formula & system & functional & remark & result \\
\hline
otherwise H-terminated Si(110) & reaction Ge2H6(g) → GeH3* + GeH3* (dissociative adsorption; GeH3 goes to the Si atom and GeH3 to the Ge atom) at two bonded surface atoms (bare Si and bare Ge), periodic surface cell, 1.25 nm² & transition-state theory on r2SCAN+rVV10 & this method missed its lab check on barriers & log10 of the rate constant in s⁻¹ from the adsorbed state at 800 °C 10.2; log10 of the rate constant in s⁻¹ from the adsorbed state at 1000 °C 10.6 \\
OH-terminated SiO$_{2}$(101) (α-cristobalite, single silanols, 4.9 OH nm⁻²) & etch step (*O)3SiH + HF(g) + H2O(g) → (*O)2SiHF + *OH + H2O(g) (HF breaking the Si-O back bond, with H2O as the proton's relay), supercell cross-section 1.63 nm² & transition-state theory on RPBE//r2SCAN+rVV10 & r2SCAN+rVV10 missed its lab check on barriers; the products lie above the transition state & log10 of the rate constant in s⁻¹ for reaction from the adsorbed state at 25 °C -10.7; log10 of the rate constant in s⁻¹ for reaction from the adsorbed state at 250 °C -1.2; log10 of the rate constant in s⁻¹ for reaction from the adsorbed state at 600 °C 3.8 \\
Si(100)-(2×1) surface with every surface dimer terminated by one H per atom & etch step (*Si)SiH3 + *Si-H → *Si-*Si + SiH4(g), where the two that stay were already bonded before the step (SiH4 leaving, with a neighbour's H; once the site has reacted with 2 H2), 1.18 nm^2 surface supercell & transition-state theory on HSE06-D3(BJ)//r2SCAN+rVV10 with a CCSD(T) cluster correction & r2SCAN+rVV10 missed its lab check on barriers; a lower path may exist & log10 of the rate constant for crossing the barrier (in s⁻¹) at 25 °C -22.7; log10 of the rate constant for crossing the barrier (in s⁻¹) at 250 °C -7.2; log10 of the rate constant for crossing the barrier (in s⁻¹) at 600 °C 1.1 \\